First-principles data

K2GaNpCl6 in R3 by r2SCAN+U => Np–Cl nearest-neighbor distance 2.74 Å, Ga–Cl nearest-neighbor distance 2.94 Å, K–Cl nearest-neighbor distance 3.11 Å
Pt₃Rh₃W₂ in Pm by r2SCAN => Rh–Pt nearest-neighbor distance 2.69 Å, W–Rh nearest-neighbor distance 2.69 Å, closest Pt–Pt contact distance 2.71 Å